aluminum nitride, rhenium incorporated on the aluminum sublattice (ReAl), charge -1, spin 5/2, about C3v symmetry, nucleus: Al with 4 N at 1.85 to 1.90 Å, 3.22 Å from the atom with the most spin, mean of 3 alike / HSE06 hybrid DFT (remark: the isotropic part lacks core polarization) / smallest-magnitude principal value of the ²⁷Al hyperfine tensor 5.00 MHz / aluminum-27 A-tensor principal value ranked second by magnitude 5.60 MHz / largest-magnitude principal component of A(²⁷Al) 7.04 MHz
α-Al2O3 (R-3c), Y on Al's site next to Y on Al's site, charge +1, spin 1/2, about C1 symmetry, nucleus: Al with 6 O at 1.80 to 2.01 Å, 1.97 Å from the atom with the most spin / HSE06 hybrid DFT (remark: the isotropic part lacks core polarization) / smallest-magnitude principal value of the ²⁷Al hyperfine tensor -15.2 MHz / aluminum-27 A-tensor principal value ranked second by magnitude -16.1 MHz / largest-magnitude principal component of A(²⁷Al) -17.2 MHz